Simulation summary

Formula & Space group & System & Functional & ΔE$_Q$(Ir) [mm/s] & V$_{zz}$ at the Ir nucleus [×10²¹ V/m²] & Ir quadrupolar asymmetry parameter η$_Q$ \\
\hline
ZrIrPtCu & Pmmm & 193Ir Mössbauer spectrum & r²SCAN & 3.16 & 18.9 & 0.72 \\